1. SiO$_{2}$/Si(001), Si dangling bond (backed by three Si, a model of the Pb1 centre) near the interface, 0.6 Å into the Si from interface 2, total charge 0, reaction: Si-H + H2S → Si-SH + H2: DFT-HSE06 (remark: one path at one site in one model; the reactants have a lower arrangement; not checked against measurements) E$_{IS}$ − [E(neutral passivated site) + E(H$_{2}$S, gas)] 1.22 eV